LDA run on tetragonal Al2 Co1 La1 Zn1 (P4/mmm) finished: density of states within about 0.2 eV of the Fermi energy = 0.312 states/eV per atom
AM05 run on cubic Au1 Ca2 Pd1 (Fm-3m), (110)-plane biaxial strain: +1% finished: density of states within about 0.2 eV of the Fermi energy = 0.462 states/eV per atom, mean Fermi velocity ⟨vF⟩ = 6.871 10⁵ m/s, E_strain = 1.228 meV per atom, average in-plane stress (tensile positive) = 0.927 GPa
HSE06 run on tetragonal Ga1 Sc1 Zr1 (P4/nmm) finished: density of states within about 0.2 eV of the Fermi energy = 0.611 states/eV per atom
HLE17 run on trigonal Ge2 Si1 Sn1 (P3m1) finished: density of states within about 0.2 eV of the Fermi energy = 0.031 states/eV per atom
LAK run on Mg2IrAl3 (R-3m) finished: density of states within about 0.2 eV of the Fermi energy = 0.316 states/eV per atom
r²SCAN-L run on tetragonal Ni1 Pd4 (I4/mmm) finished: density of states within about 0.2 eV of the Fermi energy = 1.264 states/eV per atom, spin polarization near the Fermi level = -46.09 %, maximum spin magnetic moment on a single atom = 0.950 μB
mBEEF run on trigonal In2 Sn2 Te5 (P-3m1) finished: density of states within about 0.2 eV of the Fermi energy = 0.208 states/eV per atom
HISS run on tetragonal Ba1 Pd1 Si1 Zn2 (I4mm) finished: density of states within about 0.2 eV of the Fermi energy = 0.379 states/eV per atom
r²SCAN run on trigonal Al3 Cu2 Ni1 (P-3m1) finished: density of states within about 0.2 eV of the Fermi energy = 0.182 states/eV per atom, Drude plasma energy ħω_p averaged over directions = 6.660 eV, in-plane Drude plasma frequency = 6.781 eV, intraband plasma frequency ωp (E ∥ c) = 6.411 eV, direction-averaged ρλ = 12.30 10⁻¹⁶ Ω m², ρ0λ within the basal plane = 12.00 10⁻¹⁶ Ω m²
r²SCAN run on cubic Te1 Ti3 (Pm-3n) finished: density of states within about 0.2 eV of the Fermi energy = 1.438 states/eV per atom
PBEsol run on tetragonal Ge1 Ni1 Pd1 (P4/nmm) finished: density of states within about 0.2 eV of the Fermi energy = 0.167 states/eV per atom, Drude plasma energy ħω_p averaged over directions = 3.337 eV, in-plane Drude plasma frequency = 3.393 eV, intraband plasma frequency ωp (E ∥ c) = 3.224 eV, direction-averaged ρλ = 27.65 10⁻¹⁶ Ω m², ρ0λ within the basal plane = 25.87 10⁻¹⁶ Ω m²
LDA run on monoclinic Al1 B1 In1 Sb3 (Cm) finished: density of states within about 0.2 eV of the Fermi energy = 0.037 states/eV per atom